First-principles data

Formula, Space group, System, Functional, Remark, Result
GaCu2Ni3, "P-3m1, no. 164", "silver-for-copper substitution, sublattice concentration 1/12", r²SCAN, -, electronic DOS in a window of about ±0.4 eV centered on the Fermi energy 0.482 states/eV per atom
MnGa4, R-3m, "Pd substituting for Mn, 1 in 6", GGA-PBEsol, -, substitutional energy 1.2 eV
NiPd, -, "(11-20) slab, thickness ~8 Å, Ru replacing the outermost Pd atoms", HSE, -, total magnetic moment per atom 1.0 μB per atom
Ga4InCu3Ca2, "P-4m2, no. 115", "lead-for-indium substitution, sublattice concentration 1/4", HSE, -, electronic DOS in a window of about ±0.4 eV centered on the Fermi energy 0.315 states/eV per atom
BiY4Te3, "I4/mmm, no. 139", "(1 0 0) surface, t_film = 12.2 Å", r²SCAN, -, electronic DOS in a window of about ±0.2 eV centered on the Fermi energy 0.494 states/eV per atom
Ga3Co2V, "P4/mmm, no. 123", -, GGA-PBEsol, -, bulk modulus B_0 185 GPa
MgInBi, F-43m, "(110) surface, 9.9 Å film", HSEsol, doubtful: it includes the strain energy of another functional's geometry, surface energy 0.6 J m⁻²
SnTiS4, "Imma, no. 74", -, PET-OMat-S (machine-learned potential), -, formation energy from the elements -0.8 eV/atom